{"compound": "Ti2InN (11-20) surface", "space_group": "R3m, No. 160", "system": "film thickness 7.6 Å", "method": "HSE06", "work function [eV]": 3.40}
{"compound": "SrAu2Ga2Sn", "system": "(11-20)-oriented slab, ~9 Å thick, outermost Au replaced by Cd", "method": "PBEsol", "work function [eV]": 3.77}
{"compound": "TaSn2", "space_group": "Fddd", "system": "(100) surface, 8.4 Å film", "method": "r2SCAN", "work function [eV]": 4.17}
{"compound": "Ta2Nb5 (110) surface", "space_group": "I4/mmm, No. 139", "system": "film thickness 9.3 Å", "method": "N12", "work function [eV]": 4.34}
{"compound": "Ti6Bi2N", "system": "(0001)-oriented slab, ≈14-Å-thick layer with the outermost Bi substituted by As, indices in the ordered crystal's lattice basis", "method": "PBEsol", "work function [eV]": 3.96}
{"compound": "BaZnIn3 (100) surface", "space_group": "I4mm, No. 107", "system": "film thickness 9.4 Å", "method": "SCAN+rVV10", "work function [eV]": 3.65}
{"compound": "Ca2LaZn3 (110) surface", "space_group": "P4/mmm, No. 123", "system": "film thickness 10.2 Å", "method": "r2SCAN+SOC", "work function [eV]": 2.97}
{"compound": "ZrCu3 (10-10) surface", "space_group": "P6_3/mmc, No. 194", "system": "film thickness 9.7 Å", "method": "r2SCAN+SOC", "work function [eV]": 3.73}
{"compound": "Y3Co", "space_group": "Pnma", "system": "(001) surface, 6.2 Å film", "method": "HSE06", "work function [eV]": 3.15}
{"compound": "Nb2WMo3 (010) surface", "space_group": "Cmmm, No. 65", "system": "film thickness 13.5 Å", "method": "HSE06", "work function [eV]": 4.57}
{"compound": "InSn2", "system": "(001)-oriented slab, ~7 Å thick, outermost Sn replaced by Si", "method": "PBEsol+SOC", "remark": "doubtful", "work function [eV]": 4.66}
{"compound": "CaCo2Si2", "space_group": "I4/mmm", "system": "(100) surface, 5.8 Å film", "method": "PBEsol", "work function [eV]": 4.16}